Formula  Space group  System  Theory  Remark  Result
cubic RuAl  Pm-3m, no. 221  randomly distributed substitutional Ru on Al sites, defect concentration 6% on the Al sublattice, 2.8 per 100 sites overall, FM starting configuration, frozen lattice, orientationally averaged  PBEsol + Kubo-Greenwood  -  ρ0↑ (↑ = spin parallel to the starting moments) 41 μΩ·cm; spin-down residual resistivity (spin antiparallel to the initial moments) 38 μΩ·cm
cubic Ni3Al  Pm-3m, no. 221  anti-site disordering, LRO parameter S = 0.49 (S = 1 ordered, S = 0 random), ferromagnetic starting moments, static lattice, direction-averaged  PBEsol + Kubo-Greenwood  not checked against measurements; spin-orbit coupling, which is left out, would probably raise it; any ferromagnetism of this host is weak, and may not be real  ρ0↑ (↑ = spin parallel to the starting moments) 120 μΩ·cm; spin-down residual resistivity (spin antiparallel to the initial moments) 140 μΩ·cm
cubic CoAl  Pm-3m, no. 221  randomly located aluminum vacancy defects (V_Al), defect concentration 12% on the Al sublattice, 6.1 per 100 sites overall, FM starting configuration, frozen lattice, orientationally averaged  r2SCAN + Kubo-Greenwood on PBEsol geometries  some moments ended antiparallel, which may not be the lowest order; not fully relaxed; this functional tends to overestimate metals' moments  ρ0↑ (↑ = spin parallel to the starting moments) 96 μΩ·cm; spin-down residual resistivity (spin antiparallel to the initial moments) 140 μΩ·cm
Co2Si as a non-crystalline solid  -  quenched melt, moments initialised ferromagnetically, phonons neglected  LDA + Kubo-Greenwood on PBEsol geometries  the same calculation in PBEsol missed its lab check on glasses; a learned potential made the glass  channel-resolved ρ0, spin parallel to the initial moments 280 μΩ·cm; residual resistivity of the spin channel antiparallel to the starting moments 340 μΩ·cm